1. inverse spinel MgGa2O4 (space group Imma), neutral gallium vacancy defect (4-fold site), 28-atom cell, from the pure elements: vdW-DF2 (remark: doubtful: it includes the strain energy of another functional's geometry) formation enthalpy 9.0 eV
2. GaAlN2 (space group P3m1), neutral Al vacancy, 36-atom cell: PBE+D3(BJ) total spin magnetic moment of the cell 3 μ_B, largest on-site spin moment 0.241 μ_B
3. Al3 As1 P2 (space group P3m1), phosphorus-site tin (site 1 of 2), 1 in 18: LDA calculated maximum gap around the Fermi energy 0.654 eV, calculated energy of the lowest unoccupied state relative to the highest occupied state 0.000 eV
4. PdAs2 (space group Pa-3), S substituting for As, 12.5% S: LDA near-Fermi-level density of states (DOS, window half-width ≈ 0.4 eV) 0.326 states/eV per atom
5. Al4 As1 Ga2 P2 Sb3 (space group Pm): PET-OMat-S (machine-learned potential) Hill shear modulus 33.21 GPa, Young's modulus (Voigt–Reuss–Hill average) 83.44 GPa, highest phonon frequency at q = 0 for the cell used in the calculation 393.1 cm-1, mixing enthalpy with respect to Pm Ga2Al4As3Sb3 and Pm Ga2Al4P3Sb3 2.266 meV per atom, isotropic Poisson ratio (VRH) 0.256, Vickers hardness (empirical model) 5.014 GPa
6. ScInS3 (space group Cm): PET-OMat-S (machine-learned potential) cell volume per atom 23 Å3/atom
7. Ba1 Ge1 Hg1 Se4 (space group Ama2), germanium-site silicon, 1 in 4: r2SCAN (remark: doubtful: it includes the strain energy of another functional's geometry) energy of substitution -0.6 eV
8. C4 Hf2 Nb1 Ta1(110) slab (space group P4/mmm), 11.4 Å film: RPBE (remark: doubtful) near-Fermi-level density of states (DOS, window half-width ≈ 0.2 eV) 0.284 states/eV per atom